LAK on r2SCAN geometries gives an O atom (bonded to 2 Ga and 1 Zn at 1.83 to 1.95 Å) in underdense amorphous InGaZnO4 of density 5.24 g/cm³ (pristine, quenched model 4) (remark: such values missed their lab check; a learned potential made the glass) a ¹⁷O quadrupolar coupling constant C_Q of 4.94 MHz. transition-state theory on r2SCAN+rVV10 gives MoOF4 adsorbed on bare Pt(111) surface (1.07 nm² slab cell, gas phase at 10 Pa) (remark: its electronic state is in doubt) a log10(equilibrium coverage) of the molecularly adsorbed species at 250 °C, as a fraction of sites and with reactions neglected of -6.3. ωB97M-V//PBE0-D3(BJ) gives the gas-phase reaction Sr(OMe)2 → Sr(OMe) + OMe (remark: not checked against measurements) a DH_298 (bond dissociation enthalpy) of 378.8 kJ/mol, a reaction Gibbs free energy at 298 K and 1 bar of 342 kJ/mol, a reaction Gibbs free energy at 500 K and 1 bar of 314 kJ/mol and a reaction Gibbs free energy at 700 K and 1 bar of 286 kJ/mol. DFT (r2SCAN) gives tetragonal (P42/nmc) ZrO2 with Sn on 3.12% of the cation sites (stress-free, one quasi-random Zr31SnO64 cell) (remark: the same calculation in r2SCAN+rVV10 missed its lab check) a ΔE vs. Pca2_1 of 29.4 meV per formula unit. DD-PBE0 gives N on O's site in amorphous In-Ga oxide (In:Ga = 1:5) (at an O site originally bonded to Ga at 1.84 Å, Ga at 1.90 Å, Ga at 1.98 Å) (remark: a learned potential made the glass; not checked against measurements, and a related check on crystals missed; a single hole may be bound too weakly; one site in one model) a donor ionization energy (+/0) of 1.36 eV and a (+/0) CTL above the VBM of 3.02 eV. transition-state theory on HSE06-D3(BJ)//r2SCAN+rVV10 predicts that (tert-butyl)(dimethylamino)dimethylsilane adsorbed on amorphous Al2O3 with 7.2 OH per nm² (1.11 nm² cell) (remark: not checked against measurements; one patch of a glass that a learned potential made; the slab has a lower form) has a kB T² d ln k_des/dT for molecular desorption at 250 °C of 1.06 eV, a log10 of the molecular desorption rate constant in s⁻¹ at 150 °C of 6.4, a log10 of the molecular desorption rate constant in s⁻¹ at 250 °C of 8.8, a log10 of the molecular desorption rate constant in s⁻¹ at 350 °C of 10.5 and a log10 of the molecular desorption rate constant in s⁻¹ at 450 °C of 11.6. DD-r2SCAN + one-dimensional multiphonon theory with HSE06 coupling gives Sn substituting for Si in sinoite (disilicon dinitride oxide) (total spin moment of 1 μB in the -1 charge state and 0 μB in the -2 charge state) (remark: one charge is never the lowest (negative U); one vibration describes it poorly; such values missed their lab check badly, and real capture can be far faster) a direct multiphonon-emission cross section for conduction-band electron capture at room temperature, q = -1 of 3.5e-19 cm². DFT (PBEsol) gives wz-AlN with Y on 8.33% of all cation sites, ordered into alternate cation layers along c (fully relaxed Al44Y4N48 supercell) (remark: not checked against measurements) an a of 3.172 angstrom and a lattice parameter c of 5.032 angstrom. DFT (PBEsol) predicts that antipolar orthorhombic (Pbca) Hf0.5Zr0.5O2 with Y on 6.25% of the cation sites and F on 3.12% of the anion sites (stress-free, one quasi-random Hf15Zr15Y2O62F2 cell) (remark: not checked against measurements) has a ΔE vs. Pca2_1 of -11.6 meV per formula unit. DFT (r2SCAN) gives a Sn vacancy paired with an O vacancy in rutile tin(IV) oxide in P42/mnm (charge state -2) (remark: such values missed their lab check) an O 1s XPS binding energy shift from the pristine host (initial-state approximation, one atom 2.2 Å away from the defect center) of -1.65 eV, an initial-state chemical shift of the O 1s binding energy with respect to the defect-free host, averaged over 2 atoms located 2.3 Å from the center of the defect of -2.05 eV, an O 1s XPS binding energy shift from the pristine host (initial-state approximation, one atom 2.6 Å away from the defect center) of -2.40 eV, an initial-state chemical shift of the O 1s binding energy with respect to the defect-free host, averaged over 2 atoms located 3.1 Å from the center of the defect of -0.28 eV, an O 1s binding energy shift from the defect-free crystal in the initial-state approximation, for one atom 3.2 Å from the defect centre (lower value of 2 site types at this distance) of -2.46 eV and an average initial-state O 1s core-level shift (CLS, binding-energy scale) from pristine bulk for 2 atoms in the shell 3.2 Å from the defect center, higher in value of the shell's 2 environments of -0.41 eV. scalar-relativistic r2SCAN gives a pair of neutral Pd atoms in vacuum (for the lowest-energy unrestricted determinant found) (remark: spin-contaminated, so the true ground state's may differ) a Nα − Nβ at R = 0.6 Å of 0.00 and a Nα − Nβ at R = 0.8 Å of 0.00. PBE0-D3(BJ)//ωB97X-D3(BJ) gives the gas-phase dissociative electron attachment e⁻ + Te(tBu)F → Te(tBu)⁻ + F (remark: not checked against measurements) a 0 K thermochemical threshold energy of 1.78 eV.